Simulation summary

At the r2SCAN+rVV10 level, trigonal Al2SeS2 [P3m1] shows a ΔE_f of -1.15 eV atom⁻¹.

At the r2SCAN+rVV10 level, MgGe2B12 [C2/m] shows a ΔE_f of -0.09 eV atom⁻¹.

At the DFT-r2SCAN level, monoclinic Hf2SnO6 [P21/c] shows a ΔE_f of -3.12 eV atom⁻¹.

At the DFT-r2SCAN level, tetragonal SrPd4Cu5Zn4 [I4/mcm] shows a ΔE_f of -0.35 eV atom⁻¹.

According to DFT-HSE06, monoclinic La4Al2O9 [P21/c] has a ΔE_f of -3.48 eV atom⁻¹.

At the r2SCAN+rVV10 level, rhombohedral KPrS2 [R-3m] shows a ΔE_f of -2.13 eV atom⁻¹.

According to DFT-r2SCAN, orthorhombic Ca2B5C7 [Pmm2] has a ΔE_f of -0.25 eV atom⁻¹.

According to r2SCAN+rVV10, tetragonal Lu5Sn3O [I4/mcm] has a ΔE_f of -1.36 eV atom⁻¹.